DFT results

According to r²SCAN + Boltzmann transport with a constant mean free path, YZnGe [P6_3/mmc] (r2SCAN structure) (remark: not checked against measurements) has a [ρ(B) − ρ(0)]/ρ(0) (orbital, B ⊥ J, mean of three axes, Bλ = 100 T nm) of 1.5 %, a [ρ(B) − ρ(0)]/ρ(0) (orbital, B ⊥ J, mean of three axes, Bλ = 1000 T nm) of 43 %, a longitudinal orbital magnetoresistance Δρ/ρ at Bℓ = 100 T nm, averaged over three axes of 0.23 % and a longitudinal orbital magnetoresistance Δρ/ρ at Bℓ = 1000 T nm, averaged over three axes of 3.8 %.
According to HSE06 + Boltzmann transport with a constant mean free path, Hf2Ni [I4/mcm] (r2SCAN structure) (remark: not checked against measurements) has a [ρ(B) − ρ(0)]/ρ(0) (orbital, B ⊥ J, mean of three axes, Bλ = 100 T nm) of 3.8 %, a [ρ(B) − ρ(0)]/ρ(0) (orbital, B ⊥ J, mean of three axes, Bλ = 1000 T nm) of 110 %, a longitudinal orbital magnetoresistance Δρ/ρ at Bℓ = 100 T nm, averaged over three axes of 1.9 % and a longitudinal orbital magnetoresistance Δρ/ρ at Bℓ = 1000 T nm, averaged over three axes of 34 %.